{"formula": "freestanding (110)-oriented rutile GeO₂ (P42/mnm) film 6 cation layers thick", "case": "(2×1) slab cell, clean, 2 Sc-for-Ge substitution and 1 V_O per 36 Å² surface unit cell, dopants in the surface cation plane", "xc": "one-shot HSE06 on r²SCAN+rVV10 orbitals and geometries", "remark": "not checked against measurements", "solution energy (taking up bixbyite Sc2O3 and giving off rutile GeO2) [eV per Sc]": 0.113}
{"formula": "m-HfO₂ (1̄11) slab in vacuum (P21/c, 6 cation layers)", "case": "scandium doping in the second cation plane, 2 Sc in place of Hf plus 1 O vacancy per 44 Å², bare surfaces", "xc": "LDA on r²SCAN+rVV10 geometries", "remark": "not checked against measurements; includes a move of the O vacancy to the surface", "ΔE_sol for host + bixbyite Sc₂O₃ → Sc-doped host + monoclinic HfO₂ [eV per Sc]": 0.421, "dopant-induced shift in the vacuum-level step ΔE_vac (dopant side minus far side) [eV]": -0.66}
{"formula": "free-standing wurtzite (P6_3mc) AlN(0001) slab with 7 cation layers", "case": "2×2 supercell, 3 OH⁻ added on the face P points toward and 3 H⁺ on the opposite face, 1 substitutional Sc_Al per 33 Å² in the outermost cation layer of that opposite face", "xc": "LDA on r²SCAN+rVV10 geometries", "remark": "not checked against measurements", "solution energy (taking up rock-salt ScN and giving off wurtzite AlN) [eV per Sc]": 1.504}
{"formula": "free-standing wurtzite (P6_3mc) GaN(101̄0) slab with 6 cation layers", "case": "unterminated 2×1 slab cell, 33 Å², 1 Sc replacing Ga, dopants in the middle of the slab", "xc": "one-shot HSE06 on r²SCAN+rVV10 orbitals and geometries", "remark": "not checked against measurements", "solution energy (taking up rock-salt ScN and giving off wurtzite GaN) [eV per Sc]": 1.005}